Calculations on orthorhombic barium titanate (space group Amm2, orthorhombic) with DFT-PBE yield a calculated minimum direct band gap of 2.901 eV. As measured, BaTiO3 (P4mm) has a smallest direct gap of 3.05 eV (298 K, optical absorption).
With DFT-PBE, we obtain for SnGeO4 (space group P2/c) (+1% biaxial strain in the (001) plane) a calculated minimum direct band gap of 1.093 eV.
Calculations on rhombohedral PbSnSSe (space group R3m, rhombohedral) (+1.6% biaxial strain in the (0001) plane) with LAK (remark: doubtful: it relaxed to a cell whose proportions differ from the given one's by over 8%) yield a calculated minimum direct band gap of 1.173 eV.
With DFT-PBEsol, we obtain for orthorhombic ordered Hf0.5Zr0.5O2 (space group Cmmm, orthorhombic) a calculated minimum direct band gap of 3.614 eV.
With GLLB-SC, we obtain for a sheet of indium(III) iodide a calculated minimum direct band gap of 3.285 eV.
Calculations on rhombohedral ordered PbSe0.25Te0.75 (space group R-3m, rhombohedral) with PBEsol0 yield a calculated minimum direct band gap of 1.399 eV.
Calculations on tetragonal ordered Si0.5Ge0.25Sn0.25 (space group P-4m2, tetragonal) (-1% uniaxial strain along [001]) with DFT-PBEsol yield a calculated minimum direct band gap of 0.178 eV.
Calculations on orthorhombic KLaTi2O6 (space group Amm2, orthorhombic) (-1% uniaxial strain along [001]) with DFT-PBE yield a calculated minimum direct band gap of 2.357 eV.
Calculations on GeSiO4 (space group Fmmm) with r2SCANh yield a calculated minimum direct band gap of 5.312 eV.
Calculations on tetragonal germanium difluoride (space group P42/mnm, tetragonal) with DFT (r2SCAN) yield a calculated minimum direct band gap of 3.292 eV.
With GW (G0W0 from PBEsol), we obtain for bromellite (beryllium oxide) (+0.5% biaxial strain in the (0001) plane) a calculated minimum direct band gap of 10.25 eV. As measured, unstrained BeO (P63mc) has a band gap of 10.4 eV.
Calculations on monoclinic TaVO5 (space group P21/m, monoclinic) (+2.4% biaxial strain in the (001) plane) with r2SCAN+rVV10 yield a calculated minimum direct band gap of 2.319 eV.
Calculations on wurtzite zinc sulfide (+1.6% uniaxial strain along [11-20]) with DFT (LDA) yield a calculated minimum direct band gap of 2.462 eV. Measurements on unstrained ZnS (2H, P63mc) find a band gap of 3.91 eV (2 K, gap at Gamma).
With HSE06@PBE, we obtain for monoclinic YIn2Al2N5 (space group Cm, monoclinic) a calculated minimum direct band gap of 2.306 eV.
Calculations on tetragonal SnSi2Ge3 (space group I-4m2, tetragonal) with hybrid DFT (HSE06) yield a calculated minimum direct band gap of 0.822 eV.
With PBE0@PBE, we obtain for a sheet of BiSb3S6 (+1% uniaxial strain in its plane, at right angles to a shortest lattice vector) a calculated minimum direct band gap of 2.974 eV.
With DFT-PBEsol, we obtain for Zn8S5Se3 (space group P3m1) a calculated minimum direct band gap of 1.406 eV.
Calculations on Sn3SiO8 (space group R-3) (+3% biaxial strain in the (10-10) plane, other dimensions held) with HSE06@PBE yield a calculated minimum direct band gap of 1.446 eV.
With GW (G0W0 from PBEsol), we obtain for cubic TiPtSi (space group F-43m, cubic) (-1% uniaxial strain along [001]) a calculated minimum direct band gap of 2.282 eV.
With HSE06@PBE, we obtain for monoclinic ordered Ge0.25Si0.75O2 (space group P2/m, monoclinic) (-1% biaxial strain in the (001) plane) a calculated minimum direct band gap of 5.718 eV.
Calculations on orthorhombic AsNbO4 (space group Pmn21, orthorhombic) (+2.4% uniaxial strain along [001]) with HSE06@PBE yield a calculated minimum direct band gap of 4.149 eV.
With mBJ, we obtain for monoclinic In2Ga3AlN6 (space group Pm, monoclinic) (+1.5% biaxial strain in the (001) plane) a calculated minimum direct band gap of 1.523 eV.
Calculations on trigonal BAl3N4 (space group P3m1, trigonal) with GW (G0W0 from PBE) yield a calculated minimum direct band gap of 5.691 eV.
With DFT (LDA), we obtain for beta-MoSi2 (space group P6222) (remark: doubtful: the gap is so narrow that the bands may be crossed or inverted) a calculated minimum direct band gap of 0.498 eV.
Calculations on YGaN2 (space group P3m1) (on the lattice of ScGaN2) with DFT-PBEsol yield a calculated minimum direct band gap of 1.745 eV.
Calculations on trigonal GaAl2As3 (space group P3m1, trigonal) with DFT (r2SCAN) yield a calculated minimum direct band gap of 1.591 eV.
With DFT (LDA), we obtain for aluminum antimonide (on the lattice of GaSb) a calculated minimum direct band gap of 1.149 eV. Experiment gives AlSb (F-43m) a smallest direct gap of 2.22 eV (single crystal, 300 K, p-type, electroreflectance).
With DFT-PBEsol, we obtain for trigonal BeCd2Se2Te (space group P3m1, trigonal) a calculated minimum direct band gap of 0.948 eV.
With HSE06@PBE, we obtain for rhombohedral NaLiNb2O6 (space group R3, rhombohedral) a calculated minimum direct band gap of 5.106 eV.
With HSEsol, we obtain for monoclinic ordered Zr0.25Ti0.75O2 (space group P2, monoclinic) a calculated minimum direct band gap of 4.253 eV.
Calculations on InGa2BN4 (space group P3m1) with HSEsol yield a calculated minimum direct band gap of 2.007 eV.
Calculations on Ba2SbVO6 (space group Amm2) with hybrid DFT (HSE06) yield a calculated minimum direct band gap of 4.136 eV.